{"formula": "amorphous SiO2 with 1.4 free OH per nm²", "case": "etch step (*O)SiF3 + HF(g) + NH3(g) → *OH + NH3(g) + SiF4(g) (HF breaking the last Si-O back bond, with NH3 as the proton's relay; once the site has reacted with 2 HF), at the Si that starts bonded to F at 1.56, F at 1.57, F at 1.58 and O at 1.59 Å, whose 1.59 Å bond breaks, 1.45 nm² cell", "xc": "r2SCAN+rVV10", "remark": "one patch of a glass that a learned potential made; one site of one small amorphous model; the saddle covers only a later part of the step; the surface is metastable, as it has a lower form; charges from the smooth valence density", "atoms-in-molecules charge on the reacting oxygen atom in the transition structure [e]": -1.51, "atoms-in-molecules charge on the reacting silicon atom in the transition structure [e]": 3.29, "atoms-in-molecules charge on the reacting fluorine atom in the transition structure [e]": -0.83, "atoms-in-molecules charge on the reacting nitrogen atom in the transition structure [e]": -1.31}